gold copper tin antimonide (Au2Cu2SnSb) (space group I4mm, No. 107) / PBEsol / c33 166.2 GPa / c44 29.80 GPa / isotropic Poisson ratio (VRH) 0.372 / polycrystalline longitudinal elastic wave velocity vl 3.583 km/s / S-wave velocity of the polycrystalline material 1.619 km/s / Debye temperature from elastic constants 207.3 K
intermetallic MgRh5 (space group P-62m, No. 189) / PBEsol / c33 387.8 GPa / c44 83.29 GPa / directionally averaged bare plasma frequency 3.253 eV / ab-plane unscreened plasma frequency 3.154 eV / c-axis unscreened plasma energy 3.443 eV / orientation-averaged ρλ product 14.25 10⁻¹⁶ Ω m²
intermetallic HfAu (space group P4/nmm, No. 129) / PBEsol / c33 228.6 GPa / c44 92.11 GPa / isotropic Poisson ratio (VRH) 0.308 / polycrystalline longitudinal elastic wave velocity vl 3.894 km/s / S-wave velocity of the polycrystalline material 2.052 km/s / Debye temperature from elastic constants 257.1 K
intermetallic Zr2Ti3Al (space group R-3m, No. 166) / PBEsol / c33 204.5 GPa / c44 47.61 GPa / directionally averaged bare plasma frequency 3.026 eV / ab-plane unscreened plasma frequency 2.995 eV / orientation-averaged ρλ product 11.99 10⁻¹⁶ Ω m² / ρ0λ within the basal plane 11.97 10⁻¹⁶ Ω m²
BaZrV2O8 (space group P-3m1) / PBEsol+U / c33 99.76 GPa / c44 24.00 GPa / isotropic Poisson ratio (VRH) 0.329 / polycrystalline longitudinal elastic wave velocity vl 5.227 km/s / S-wave velocity of the polycrystalline material 2.639 km/s / Debye temperature from elastic constants 346.1 K
intermetallic Sc2AuGa3 (space group P3m1, No. 156) / PBEsol / c33 135.3 GPa / c44 68.36 GPa / directionally averaged bare plasma frequency 2.485 eV / ab-plane unscreened plasma frequency 2.810 eV / c-axis unscreened plasma energy 1.651 eV / orientation-averaged ρλ product 34.90 10⁻¹⁶ Ω m²
intermetallic Ca2Pd3Ga (space group R-3m, No. 166) / HSE06 / c33 170.2 GPa / c44 22.21 GPa / isotropic Poisson ratio (VRH) 0.322 / polycrystalline longitudinal elastic wave velocity vl 4.439 km/s / S-wave velocity of the polycrystalline material 2.277 km/s / Debye temperature from elastic constants 284.3 K